## orthorhombic BaAl2 in Imma, orthorhombic
r2SCAN meta-GGA results
E_form: -0.3 eV per atom

## Si(111) terminated with 2/3 F and 1/3 SiH3
VASP (PBE) results
remark: counted from the hydrogen-terminated face
surface stress increment: -0.131 N/m

## hexagonal BaCu2(10-11) in P6/mmm, hexagonal
r2SCAN meta-GGA results
E_surf: 0.6 J/m^2

## YNiSi in Pnma
GGA-PBE results
net magnetization: 0.0 μB/atom

## SrBeSi in Imma
r2SCAN meta-GGA results
maximum local moment m_max: 0.04 Bohr magnetons
magnetization: 0.04 T
absolute spin polarisation at the Fermi level: 24 %
min(E_non-FM) − EFM: 4.2 meV per magnetic atom

## orthorhombic BeZnPoTe in Pmc21, orthorhombic
r2SCAN+rVV10 results
E_form: -0.3 eV per atom

## oxygen-bridged dimer H3C–Si–O–Si(NH)–F
Quantum ESPRESSO (PBE, equivalent core) results
N 1s core-level shift: -0.92 eV
Si 2p CLS (right atom): 2.22 eV

## ATS-type SiGeO4 with 12 S bridges
Our DFT code (rVV10) results
static permittivity: 5.02
Eb(H2O): 41.2 kJ/mol
mass density: 2.17 g/cc

## tetragonal lead tellurite (PbTeO3) in I4mm, tetragonal
rev-vdW-DF2 results
net magnetization: 0.0 μB/atom

## YRhP in P213
r2SCAN meta-GGA results
mean atomic volume: 19 Å^3/atom

## tetragonal NaCuSe in P4/nmm, tetragonal
GGA-PBE results
E_form: -0.6 eV per atom

## monoclinic ZrTa3C4 in C2/m, monoclinic
r2SCAN meta-GGA results
mean atomic volume: 12 Å^3/atom

## orthorhombic inverse perovskite Ca3SiO in Pnma, orthorhombic
r2SCAN+rVV10 results
net magnetization: 0.0 μB/atom

## C15b MgCu4Sn
r2SCAN meta-GGA results
E_form: -0.1 eV per atom

## wurtzite zinc oxide
r2SCAN meta-GGA results
E_form: -1.6 eV per atom
experimental value: formation enthalpy = -348.28 kJ/mol (zincite, 298 K)

## hexagonal ThCu2(10-12) in P6/mmm, hexagonal
GGA-PBE results
E_surf: 1.3 J/m^2